DFT results

silver(001) deposited on antifluorite-type lithium oxide (111) / r2SCAN+rVV10 with HSE06 band edges / electron barrier: 4.51 eV